crystal; space group; theory; result
Ti2IrPdGa2; P-6m2; DFT (r2SCAN); "titanium 3d density of states at the Fermi energy per eV per titanium atom 1.13; iridium 5d density of states at the Fermi energy per eV per iridium atom 0.54; palladium 4d density of states at the Fermi energy per eV per palladium atom 0.24; gallium 4s density of states at the Fermi energy per eV per gallium atom 0.064; gallium 4p density of states at the Fermi energy per eV per gallium atom 0.31"
iron tantalum sulfide Fe₃Ta₂S₈; No. 55; DFT (r2SCAN); "iron 3d density of states at the Fermi energy per eV per iron atom 0.43; tantalum 5d density of states at the Fermi energy per eV per tantalum atom 0.059; sulfur 3p density of states at the Fermi energy per eV per sulfur atom 0.055"
intermetallic Mg₃HfNi₄; No. 123; DFT (r2SCAN); "hafnium 5d density of states at the Fermi energy per eV per hafnium atom 0.54; nickel 3d density of states at the Fermi energy per eV per nickel atom 0.37"
As1 La2 P1 Pd6; No. 59; DFT (r2SCAN); "lanthanum 5d density of states at the Fermi energy per eV per lanthanum atom 0.57; lanthanum 4f density of states at the Fermi energy per eV per lanthanum atom 0.049; palladium 4d density of states at the Fermi energy per eV per palladium atom 0.16; arsenic 4s density of states at the Fermi energy per eV per arsenic atom 0.072; arsenic 4p density of states at the Fermi energy per eV per arsenic atom 0.27; phosphorus 3p density of states at the Fermi energy per eV per phosphorus atom 0.21"
europium chromium arsenide EuCr₂As₂; No. 139; DFT (r2SCAN); "europium 5d density of states at the Fermi energy per eV per europium atom 0.23; europium 4f density of states at the Fermi energy per eV per europium atom 0.96; chromium 3d density of states at the Fermi energy per eV per chromium atom 0.72; arsenic 4s density of states at the Fermi energy per eV per arsenic atom 0.035; arsenic 4p density of states at the Fermi energy per eV per arsenic atom 0.32"
intermetallic Hf₂Ga₂Al; No. 12; DFT (r2SCAN); "hafnium 5d density of states at the Fermi energy per eV per hafnium atom 0.75; gallium 4s density of states at the Fermi energy per eV per gallium atom 0.012; gallium 4p density of states at the Fermi energy per eV per gallium atom 0.13; aluminum 3p density of states at the Fermi energy per eV per aluminum atom 0.12"
barium gold aluminum silicide Ba₂Au₄AlSi₃; No. 115; DFT (r2SCAN); "barium 5d density of states at the Fermi energy per eV per barium atom 0.46; gold 5d density of states at the Fermi energy per eV per gold atom 0.11; aluminum 3p density of states at the Fermi energy per eV per aluminum atom 0.46; silicon 3p density of states at the Fermi energy per eV per silicon atom 0.47"
C5 S1 Sc12; No. 12; DFT (r2SCAN); "scandium 3d density of states at the Fermi energy per eV per scandium atom 0.54; carbon 2p density of states at the Fermi energy per eV per carbon atom 0.045; sulfur 3p density of states at the Fermi energy per eV per sulfur atom 0.016"